We ran SevenNet-l3i5 (machine-learned potential) on Ge$_3$Sn$_4$Si [Cm] and found that its Ge$_3$Si$_5$–Ge$_3$Sn$_5$ mixing energy (Cm endmembers as reference) is 26.50 meV/atom.
When Ge$_3$Sn$_2$Si$_3$ [Cm] is calculated with PW91 (remark: doubtful: it includes the strain energy of another functional's geometry), the Ge$_3$Si$_5$–Ge$_3$Sn$_5$ mixing energy (Cm endmembers as reference) is 45.56 meV/atom.